DFT results

Crystal; Space group; Theory; Bulk modulus [GPa]
Zn2Ca2Sr3Ba5; Imm2, No. 44; GGA-PBEsol; 14